First-principles data

tetragonal Ti3Co2H2 (space group I4/mmm) was studied in r²SCAN, where its magnetic moment equals 0.3 μB per atom.
LiAlSiO4 (space group P6222) was studied in r²SCAN, where its magnetic moment equals 0.0 μB per atom.